Computed values

formula  symmetry  system  method  result  lab value
HgSeSn2Te2  P-3m1  -1.5% biaxial strain in the (0001) plane, other dimensions held  PBE  computed electronic band gap 0.00 eV  -
ScAlN2  P3m1  at 12 GPa  PBE  lowest Γ-point phonon frequency excluding acoustic modes (imaginary reported as negative) 212.5 cm⁻¹; average high-frequency dielectric constant 5.857  -
C3Nb3Ta  R3m  +1% biaxial strain in the (0001) plane  PBE  volume per atom 12.7 A^3/atom  -
Cu  -  -  r2SCAN  density of states within about 0.2 eV of the Fermi energy 0.283 states/eV per atom; mean magnitude of the group velocity on the Fermi surface 11.53 10⁵ m/s; Voigt–Reuss–Hill shear modulus 56.96 GPa; aggregate Young's modulus Y (VRH) 152.9 GPa; elastic stiffness constant C11 199.7 GPa; elastic stiffness constant C12 142.6 GPa  shear modulus 44.1 GPa (polycrystal, 298 K, annealed), Young's modulus 123 GPa (approximate value), C11 166.1 GPa (fcc, single crystal, 298 K), C12 122.5 GPa (fcc, single crystal, 298 K)
CoPtNi  Imm2  +1.5% uniaxial strain along [100]  PBE  net spin moment 0.97 Bohr magnetons per atom  -
SeZn  -  -0.5% biaxial strain in the (001) plane  Stillinger-Weber (force field)  total energy per atom referenced to zero strain 0.323 meV atom⁻¹; average in-plane stress (tensile positive) -0.454 GPa  -
ScSi2V  Pmn2_1  +2% biaxial strain in the (001) plane  PBE  total energy per atom referenced to zero strain 9.919 meV atom⁻¹; average in-plane stress (tensile positive) 4.996 GPa  -
F6Rb2Ti  P-3m1  -  HSEsol  computed lowest direct bandgap 6.946 eV  -